DFT results

[SCAN+rVV10] BaCuPS4 [I-4], (100)-oriented surface, film thickness 16.9 Å: ionization potential = 5.02 eV
[DFT-PBEsol] V2W5C2N5 [P3m1]: density of electronic states g(E) within roughly 0.4 eV on either side of the Fermi level = 0.321 states/eV per atom